Task: estimate the PBE0-D3(BJ)//ωB97X-D3(BJ) result for the gas-phase ion-pair formation e⁻ + Al(CH2tBu)Cl2 → Al(CH2tBu)Cl⁺ + Cl⁻ + e⁻ (remark: not checked against measurements).
Answer: thermochemical threshold energy at 0 K 7.84 eV

Task: estimate the B2GP-PLYP-D3(BJ)//ωB97X-D3(BJ) result for the electron-induced heterolytic cleavage PHCl → PCl⁺ + H⁻ in the gas phase (remark: not checked against measurements).
Answer: thermochemical threshold energy at 0 K 11.60 eV

Task: estimate the CCSD(T)//ωB97X-D3(BJ) result for the gas-phase electron–ICN collision process yielding the CN⁺ fragment ion, a neutral I atom and 2 free electrons (parent molecule: cyanogen iodide).
Answer: thermochemical threshold energy at 0 K 17.25 eV

Q: What does r2SCAN-D4//ωB97X-D3(BJ) give for the gas-phase electron–ReF5 collision process yielding the ReF4⁺ fragment ion, a neutral F atom and 2 free electrons (remark: not checked against measurements)?
A: The thermochemical threshold energy at 0 K is 13.81 eV.

Q: What does ωB97M-V//ωB97X-D3(BJ) give for the gas-phase dissociative ionization e⁻ + ZrCl4(NMe3) → ZrCl4 + NMe3⁺ + 2 e⁻ (remark: not checked against measurements)?
A: The thermochemical threshold energy at 0 K is 8.79 eV.

Q: What does PBE0-D3(BJ)//ωB97X-D3(BJ) give for the gas-phase dissociative ionization e⁻ + InMe3(py) → InMe3 + pyridine⁺ + 2 e⁻ (py: pyridine) (remark: not checked against measurements)?
A: The thermochemical threshold energy at 0 K is 9.65 eV.

Q: What does PBE0-D3(BJ)//ωB97X-D3(BJ) give for the gas-phase dissociative electron attachment e⁻ + Ti(NH2)3(NMe2) → Ti(NH2)3⁻ + NMe2 (remark: not checked against measurements; a ground state's spin is unsure)?
A: The thermochemical threshold energy at 0 K is 3.28 eV.

Task: estimate the CCSD(T)//ωB97X-D3(BJ) result for the gas-phase dissociative electron attachment e⁻ + WS2 → WS + S⁻ (remark: not checked against measurements; a ground state's spin is unsure).
Answer: thermochemical threshold energy at 0 K 3.02 eV

Q: What does r2SCAN-D4//ωB97X-D3(BJ) give for the gas-phase dissociative electron attachment e⁻ + Cu(NEtMe) → Cu + NEtMe⁻ (remark: not checked against measurements)?
A: The thermochemical threshold energy at 0 K is 1.44 eV.

Q: What does ωB97M-V//ωB97X-D3(BJ) give for the gas-phase dissociative ionization e⁻ + Rh(iPr-amd)(CO)2 → Rh(iPr-amd)(CO)⁺ + CO + 2 e⁻ (iPr-amd: N,N'-diisopropylacetamidinato) (remark: not checked against measurements)?
A: The thermochemical threshold energy at 0 K is 8.74 eV.

Task: estimate the r2SCAN-D4//ωB97X-D3(BJ) result for dissociative electron capture by gaseous AsO2I to give AsOI⁻ and atomic oxygen (remark: not checked against measurements).
Answer: thermochemical threshold energy at 0 K 1.10 eV

Q: What does CCSD(T)//ωB97X-D3(BJ) give for the gas-phase dissociative ionization e⁻ + CrF4 → CrF3 + F⁺ + 2 e⁻ (remark: not checked against measurements; some of this molecule's thresholds have a large triples correction)?
A: The thermochemical threshold energy at 0 K is 21.12 eV.